Computed values

PET-OMat-S (machine-learned potential) run on Ga2Ti6P (P-62m), gallium-site germanium, 1/6 substitution finished: ΔE_sub = -0.8 eV
HSE run on Hf4Ti2PdSb (Pm) finished: S-wave velocity of the polycrystalline material = 2.320 km s⁻¹, elastic Debye temperature θD = 286.5 K